Calculated properties

Calculations on diffusion of the Ta vacancy along the Σ7 (21-30) twin boundary in WC-type TaN with r2SCAN (remark: not checked against measurements) yield a segregation energy from the same defect in bulk TaN (negative if bound) of -0.03 eV.

With r²SCAN-D4//ωB97X-D3(BJ), we obtain for the gas-phase dissociative electron attachment e⁻ + MnCp(CO)(PH3) → Mn(CO)(PH3) + Cp⁻ (remark: not checked against measurements; a ground state's spin is unsure) a thermochemical threshold energy at 0 K of 1.95 eV.